{"formula": "V3Ru", "sg": "Fm-3m", "case": "(110) surface, 6.3 Å film", "xc": "HISS", "remark": "doubtful: it includes the strain energy of another functional's geometry", "surface energy [J/m2]": 3.27}
{"formula": "Al₂LaSi₂", "sg": "I4/mmm, no. 139", "case": "neutral V_La, 45-atom cell", "xc": "DFT (r2SCAN)", "mean outward shift of the defect site's first shell of neighbours [Å]": -0.063, "largest shift of a host atom [Å]": 0.148}
{"formula": "ordered CdSnSe₀.₂₅S₁.₂₅Te₀.₅", "sg": "I4mm, no. 107", "xc": "BEEF-vdW", "density of states within about 0.4 eV of the Fermi level [states/eV per atom]": 0.155}
{"formula": "CaFeNiSi₂", "sg": "I4̄m2, no. 119", "xc": "PET-OMat-S (machine-learned potential)", "formation energy [eV/atom]": -0.56}
{"formula": "Pb3O4", "sg": "Pbam", "case": "Ir substituting for Pb (site 1 of 2), 1 in 12", "xc": "hybrid DFT (HSE06)", "calculated widest gap near the Fermi level [eV]": 0.913, "calculated gap between filled and empty levels [eV]": 0.913, "net spin moment of the cell [μB]": 1, "largest spin moment on one atom [μB]": 0.586, "experiment": "Pb3O4 (P42/mbc): band gap 2.1 eV (n-type)"}
{"formula": "Ni₅Sb₂", "sg": "P1̄, no. 2", "case": "Bi_Sb (10-fold site), 1 in 8", "xc": "OFR2", "remark": "doubtful: it includes the strain energy of another functional's geometry", "substitution energy [eV]": 1.05}
{"formula": "Co₆NbW", "sg": "P6̄m2, no. 187", "case": "neutral Cᵢ, 24-atom cell", "xc": "hybrid DFT (HSE06)", "density of states within about 0.4 eV of the Fermi level [states/eV per atom]": 0.285, "spin polarisation near the Fermi level [%]": 24.57, "net spin moment of the cell [μB]": 13.86, "largest spin moment on one atom [μB]": 1.343}
{"formula": "Ag₂CaSi₂", "sg": "I4/mmm, no. 139", "case": "neutral Ag_Ca, 25-atom cell", "xc": "TASK", "density of states within about 0.4 eV of the Fermi level [states/eV per atom]": 0.289}